Simulation summary

| formula | symmetry | case | theory | remark | result |
|---|---|---|---|---|---|
| GaS | - | atomically thin sheet, +1.5% in-plane uniaxial strain perpendicular to the shortest lattice vector | PBE0@PBE | - | EA 3.33 eV |
| Mn2SSe | P-6m2 | - | DFT (PBEsol) | doubtful | N(E) within ~0.2 eV of E_F 0.209 states/eV per atom |